Calculations on a slab model of the tetragonal HfO2 (101) surface (P42/nmc, free-standing, 6 cation layers) (indexed on a 3.6 × 3.6 × 5.2 Å cell, 1×2 cell, bare, doped with 2 Y for Hf and 1 O vacancy per 89 Å² cell, dopants in the outermost cation layer) with one-shot HSE06 on r2SCAN+rVV10 orbitals and geometries (remark: the same calculation in r2SCAN+rVV10 missed its lab check; the doped film is only metastable; the doped film is only metastable with the dopants in the middle) yield a segregation energy from the film's middle (negative if favorable) of -0.800 eV per Y. Calculations on the gas-phase dissociation SiH2(tBu)⁻ → SiH(tBu) + H⁻ with ωB97M-V//ωB97X-D3(BJ) (remark: not checked against measurements) yield a dissociation energy at 0 K of 3.38 eV. Calculations on the gas-phase reaction HfCl4 + SiH3OSiOSiH3 → Hf(SiCl(OSiH3)2)Cl3 (second reactant: a molecular model of a twofold Si, which is a silylene; surface modeled: silica) with transition-state theory with Eckart tunneling on PBE0-D3(BJ)//ωB97X-D3(BJ) (remark: not checked against measurements; overstated, as the saddle lies below the reactants) yield a log10 of the rate constant in cm³ molecule⁻¹ s⁻¹ (100 °C, high-pressure limit) of -9.6, a log10 of the rate constant in cm³ molecule⁻¹ s⁻¹ (200 °C, high-pressure limit) of -9.9, a log10 of the rate constant in cm³ molecule⁻¹ s⁻¹ (300 °C, high-pressure limit) of -10.8 and a log10 of the rate constant in cm³ molecule⁻¹ s⁻¹ (400 °C, high-pressure limit) of -11.5. With r²SCAN, we obtain for Zr on Al's site in wurtzite AlN (P63mc) (net spin 0 μB at charge +1 and 1 μB at charge 0) a mass-weighted displacement ΔQ between the charge states (+1/0) of 1.75 amu^½ Å and a largest displacement of an atom between the charge states (+1/0) of 0.16 Å. Calculations on a free-standing (112) film of 8 cation layers cut from tetragonal (P42/nmc) HfO2 (indexed on a 3.6 × 3.6 × 5.2 Å cell, with 1 HF taken up on each face per 36 Å² cell) with LDA on r2SCAN+rVV10 geometries (remark: not checked against measurements) yield an energy of the crystal that it was cut from relative to the bulk monoclinic (P21/c) phase of 114.6 meV per cation. Calculations on the aqueous-phase reaction between Si(OH)3(OCH2CH3) and H2O forming CH3CH2OH and Si(OH)4 (undissociated molecules at 1 mol/L in pure water, no explicit solvent) with r2SCAN-D4/SMD//B3LYP-D4 (remark: checked against only a few measurements) yield a Gibbs energy of reaction at 25 °C of -10.3 kJ/mol. With transition-state theory with Eckart tunneling on PBE0-D3(BJ)//ωB97X-D3(BJ), we obtain for the gas-phase oxidative addition Ir(hfac)(CO)2 + H2 → IrH2(hfac)(CO)2 (hfac: hexafluoroacetylacetonate) (remark: the same calculation in ωB97M-V missed its lab check on rates; may be far slower at low pressure) a log10 of the rate constant in cm³ molecule⁻¹ s⁻¹ (100 °C, high-pressure limit) of -24.2, a log10 of the rate constant in cm³ molecule⁻¹ s⁻¹ (200 °C, high-pressure limit) of -21.5, a log10 of the rate constant in cm³ molecule⁻¹ s⁻¹ (300 °C, high-pressure limit) of -19.8 and a log10 of the rate constant in cm³ molecule⁻¹ s⁻¹ (400 °C, high-pressure limit) of -18.5. Calculations on Ag substituting for Sn in free-standing monolayer SnO with rev-vdW-DF2 (remark: not checked against measurements) yield a formation energy when neutral (from fcc Ag and α-Sn) of 3.16 eV. Calculations on single Sb atom on free-standing graphene with a six-atom vacancy (one ring removed) whose 6 edge atoms are each terminated by one H with RPBE on r2SCAN+rVV10 geometries (remark: the same calculation in r2SCAN+rVV10 missed its lab check) yield a binding energy (at its deepest site, against the free atom, positive if bound) of -0.11 eV, an energy relative to the free atom (at the transition state for passing through) of 1.65 eV, an energy relative to an adatom on the pristine sheet (at its deepest site) of 0.02 eV and an energy relative to an adatom on the pristine sheet (at the transition state for passing through) of 1.57 eV. With PBEsol on r2SCAN geometries, we obtain for gold interstitial in amorphous Ta4N5 (relaxed from the largest voids, mean over sites) (remark: the same calculation in r2SCAN missed its lab check; a learned potential made the glass; the glass settled further at some sites; single hops understate the barrier to diffusion) a barrier of the easiest single hop of 2.14 eV and a solution energy at the easiest hop's saddle (against bulk Au) of 2.97 eV. Calculations on wurtzite Al0.67Sc0.33N with B on 2.08% of the cation sites (stress-free, one quasi-random Al31Sc16BN48 cell, single domain) with r2SCAN+rVV10 (remark: this method missed its lab check) yield a piezoelectric constant d33 of 24.1 pm/V, a piezoelectric constant d31 of -8.7 pm/V, a piezoelectric constant d15 of -2.4 pm/V and a piezoelectric constant d33,f of a clamped film (along c) of 12.86 pm/V. With B3LYP-D4/C-PCM, we obtain for the transition state in the aqueous oxidation of the Ge-H bond of Ge(GeH3)2(OH)-H (a cluster model of germanium) by H2O2 (3 further explicit waters, etchant at 1 mol/L, one-step oxidation; at this point: Ge-O forms, H-O forms, Ge-H breaks, O-O breaks and H transfer) a Ge-H distance (bond to the leaving group) of 1.668 Å, a magnitude of the imaginary frequency of 910 cm-1, a Ge-O distance (forming bond) of 2.936 Å and an angle between the forming bond and the bond to the leaving group of 14 degrees.